Calculated properties

* Li4IrO4(101) surface (I4/m), 9.8 Å thick film: MACE-MPA-0 (machine-learned potential) (remark: not the ground state) γ_surf 0.62 J m-2
* hexagonal YGaO3 (P63cm), Ba_{Y} defect (site 1 of 2), substitution level 1/6: r²SCAN a-axis lattice constant 6.153 Å, c-axis lattice parameter 11.75 Å, mean dopant-site bond length (CN = 7) 2.634 Å, per-atom volume change ΔV/V_0 4.523 %
* SrRu2GeAs (I4mm): HSE03 N(E) within ~0.4 eV of E_F 0.403 states/eV per atom
* Li6UO6(10-11) surface (R-3m), 15.5 Å thick film: HSEsol EA 1.66 eV
* Rb4SeTe(11-20) surface (R-3m), 8.7 Å thick film: TM valence band maximum below the vacuum level 3.49 eV
* CaMg2La (Fm-3m), neutral Mg_{Ca} defect, 32-atom supercell: r²SCAN N(E) within ~0.4 eV of E_F 0.791 states/eV per atom
* wolframite-type ScTaO4 (P2/c): TASK calculated energy gap 5.17 eV
* WPt5Zn4 (P4/mmm): r²SCAN N(E) within ~0.2 eV of E_F 0.318 states/eV per atom